Calculated properties

r2SCAN gives the neutral Na self-interstitial (Naᵢ) in trigonal NaSrCuF₆ (space group P312) (supercell size: 27 atoms, reference: pure elements) (remark: doubtful) a formation energy E_f of -3.46 eV.
vdW-DF-cx+U gives YMn3Al2Ga2O12 (space group C2/m) (remark: not the ground state) a net magnetic moment μ of 0.60 μB/atom.
vdW-DF-cx predicts that a thin (100)-oriented layer of Cs₂MoOF₅ (approximately 10 Å thick, {110} in cubic notation, with chlorine replacing the outermost fluorine) has a net magnetic moment μ of 0.11 μB/atom.
r2SCAN gives triclinic Hf₅Ti₃C₂N₄ (space group P1) an atomic volume of 12.6 Å3/atom.
r2SCAN predicts that CdPbTa2O7 (space group Imma) has a theoretical electronic band gap of 2.64 eV.
r2SCAN+rVV10 predicts that a Ti-for-Zr substitution (Ti_Zr) in rhombohedral Zr₂ZnN (space group R3̄m) (substitution level 1/14) has an energy of substitution of -0.09 eV.
PBEsol predicts that a Mg-for-Si substitution (Mg_Si) (site 2 of 4) in triclinic SiO₂ (space group P1) (substitution level 1/8) has a total spin moment per cell of 2 μ_B and a maximum atom-resolved spin moment of 0.410 μ_B.
PBEsol predicts that monoclinic Ba₂Mg₂Au₂SiGe₃ (space group C2) (remark: doubtful: it relaxed to a cell whose proportions differ from the given one's by over 8%) has a formation energy from the elements of -0.55 eV per atom.
TM gives the neutral Fe self-interstitial (Feᵢ) in monoclinic Na₄FeO₃ (space group Cc) (calculated in a cell of 48 atoms) a maximum atom-resolved spin moment of 3.321 μ_B.
PBEsol predicts that monoclinic Ga₄N₃As(010) surface (space group Cm) (d_slab = 5.0 Å) has an ionisation energy of 5.37 eV.
PBEsol predicts that orthorhombic CdIn₇Sn (space group Fmm2) has a DOS near EF (about ±0.4 eV) of 0.443 states/eV per atom and an enthalpy of mixing ΔH_mix from the I4/mmm end members CdIn₈ and CdSn₈ of 0.743 meV atom⁻¹.
BLYP predicts that Al substituting for Ni in Ni2Si3 (space group P63/mmc) (1 in 12) has a DOS near EF (about ±0.4 eV) of 0.283 states/eV per atom.
LDA predicts that the (001) surface of CaIrIn4 (space group Pmma) (14.9 Å film) has an electron work function of 3.24 eV.
PBEsol gives a neutral Y monovacancy (V_Y) (next to 4 Ni and 4 Ru) in tetragonal Y₄RuNi₃ (space group P4/mmm) (supercell size: 32 atoms, reference: pure elements) a formation energy E_f of 3.94 eV.
r2SCAN predicts that tetragonal V₅B₂C (space group I4/mcm) has a DOS near EF (about ±0.4 eV) of 0.454 states/eV per atom.
WC gives Ge substituting for Sn (8-fold site) in In5Ga2Sn4 (space group C2/m) (1 in 12) (remark: doubtful: it includes the strain energy of another functional's geometry) an energy of substitution of 0.37 eV.
PBEsol gives Zr substituting for Nb in Nb2Ge (space group I4/mcm) (1 in 16) a DOS near EF (about ±0.4 eV) of 0.702 states/eV per atom.
HSE06 predicts that rhombohedral GeSi₈C(112̄0) surface (space group R3m) (d_slab = 5.6 Å) has a DOS near EF (about ±0.2 eV) of 0.153 states/eV per atom.
HSE06 gives the neutral Sc self-interstitial (Scᵢ) in tetragonal Sc₂Pt₄AlSi₃ (space group P4̄m2) (supercell size: 40 atoms, reference: pure elements) (remark: doubtful: it includes the strain energy of another functional's geometry) a formation energy E_f of 2.30 eV.
r2SCAN predicts that the (001) surface of scheelite-type CsTcO4 (space group I41/a) (7.0 Å film) has a surface formation energy of 0.13 J m⁻².
MS0 gives a neutral Ca vacancy in CsRbCa2Bi2 (space group P4mm) (24-atom cell) (remark: doubtful: the moment doesn't fit the electron count, so bands are partly filled on this k-mesh) a total spin moment per cell of 1.606 μ_B and a maximum atom-resolved spin moment of 0.152 μ_B.
r2SCAN+SOC predicts that rhombohedral ordered Ba₀.₅Sr₀.₅F (space group R3̄m) has an atomic volume of 28.4 Å3/atom.
r2SCAN+D3(BJ)-ATM gives TiV2N (space group P4/nmm) a DOS near EF (about ±0.2 eV) of 0.736 states/eV per atom.
r2SCAN gives monoclinic ScIn₂Hf₄N₇ (space group C2/m) an a of 14.09 Å, a lattice parameter b of 3.215 Å and a unit-cell edge length c of 7.935 Å.
r2SCAN+rVV10 predicts that orthorhombic BaAu₂SiSe₄(001) surface (space group I222) (d_slab = 8.2 Å) has a theoretical electronic band gap of 2.04 eV.
HISS predicts that a neutral Pd monovacancy (V_Pd) (site 1 of 5) in tetragonal Pd₁₂In₃Sb (space group P4/mmm) (calculated in a cell of 32 atoms) has a DOS near EF (about ±0.4 eV) of 0.289 states/eV per atom.
HSE06 gives orthorhombic GaAlNAs(110) surface (space group P222₁) (d_slab = 3.6 Å) an EA of 2.97 eV.
HSEsol gives a Zn-for-Ga substitution (Zn_Ga) in tetragonal FeNiGa₂ (space group P4/mmm) (substitution level 1/16) a DOS near EF (about ±0.4 eV) of 0.181 states/eV per atom.
r2SCAN predicts that a thin (001)-oriented layer of ScTiIr (film thickness ~8 Å, plane indexed on the ordered lattice, La replacing the outermost Sc atoms) (remark: doubtful) has an electron work function of 2.50 eV.
vdW-DF3-opt2 gives the (001) surface of V3SiC (space group Pnma) (16.7 Å film) an electron work function of 4.48 eV.
r2SCAN predicts that a thin (001)-oriented layer of Ta₁₀Nb (approximately 7 Å thick, {510} in cubic notation, with vanadium replacing the outermost tantalum) has a DOS near EF (about ±0.2 eV) of 0.978 states/eV per atom.
LDA predicts that the (010) surface of In3GaP3Sb (space group Amm2) (20.9 Å film) has an EA of 4.63 eV.